DD-r2SCANH with spin-orbit coupling predicts that RbLiZnS2 (#119) has a calculated energy gap of 4.8 eV.

HSE06 hybrid DFT predicts that Sn5O6 (P21/c) has a calculated energy gap of 2.1 eV.

r2SCAN meta-GGA predicts that La2MgSiO6 (R-3) has a calculated energy gap of 4.4 eV.

G0W0 with spin-orbit coupling predicts that LiAgAu2Ti2O6 (C2/m) has a calculated energy gap of 2.1 eV.